Computed values

Task: estimate the SCAN result for Cu2SrGeP (I4mm).
Answer: electronic DOS in a window of about ±0.2 eV centered on the Fermi energy 0.233 states/eV per atom

Q: What does WC give for InZrY2O (P4/mmm)?
A: The electronic DOS in a window of about ±0.2 eV centered on the Fermi energy is 0.666 states/eV per atom.